Calculated properties

## triclinic NaMn(CO3)2 (space group P-1)
r2SCAN+U results
formation energy: -1.81 eV/atom

## Lu2Hf2O7 (space group C2/m)
DFT-r2SCAN results
formation energy: -3.78 eV/atom

## Rb2TlLuF6 (space group P21)
DFT-HSE06 results
formation energy: -3.17 eV/atom

## ZnFeCrO4 (space group P-4m2)
DFT-r2SCAN results
formation energy: -1.96 eV/atom

## Sm2VRh3Si4 (space group C222)
DFT-r2SCAN results
formation energy: -1.02 eV/atom

## tetragonal VMnFeSi (space group P4/nmm)
DFT-PBE results
formation energy: -0.55 eV/atom

## monoclinic BaBiTeS2 (space group C2)
r2SCAN+rVV10 results
formation energy: -1.15 eV/atom

## monoclinic CuCdO2 (space group C2)
DFT-r2SCAN results
formation energy: -0.92 eV/atom

## triclinic Li2ZnB2O5 (space group P1)
DFT-HSE06 results
formation energy: -2.27 eV/atom

## monoclinic NiCrO(AsO4) (space group C2/c)
r2SCAN+U results
formation energy: -1.69 eV/atom

## FeVMoO7 (space group P-1)
r2SCAN+U results
formation energy: -1.94 eV/atom

## perovskite calcium ruthenium trioxide
DFT-PBE results
formation energy: -1.82 eV/atom

## triclinic KMn2F7 (space group P-1)
DFT-PBE results
formation energy: -2.56 eV/atom

## CsTaO3 (space group R3m)
DFT-r2SCAN results
formation energy: -2.65 eV/atom

## monoclinic MnNbCl6 (space group C2/c)
r2SCAN+U+rVV10 results
formation energy: -1.53 eV/atom

## trigonal Ti2Cd4O (space group P-3m1)
DFT-r2SCAN results
formation energy: -0.80 eV/atom